amorphous InGaZnO₄ quenched at 3 K/ps, O atom (bonded to 1 In, 2 Ga and 1 Zn; 2.76 Å from the defect) at an O vacancy holding two H (charge 0; as two H on metals; the missing O was bonded to 3 In and 1 Zn; nearest metals Zn at 1.9 Å, In at 2.2 Å, In at 2.2 Å, In at 2.3 Å and Ga at 3.1 Å) / r2SCAN (remark: such values missed their lab check; a learned potential made the glass) / C_Q (e²qQ/h) of ¹⁷O: -2.16 MHz / asymmetry parameter of the nuclear quadrupole interaction: 0.71